| Compound | System | Theory | Shortest Ta–Al interatomic distance involving the solute [Å] | Shortest Ta–Ni interatomic distance involving the solute [Å] | Bader partial charge of the Ta impurity atom [e] | Ta solute Voronoi volume [Å^3] |
|---|---|---|---|---|---|---|
| Ta substituting for Ni at the Σ3 (112)[1-10] symmetric tilt grain boundary in CsCl-type NiAl | most stable site, one solute atom per 0.80 nm² | r2SCAN meta-GGA | 2.54 | 2.73 | -1.10 | 13.5 |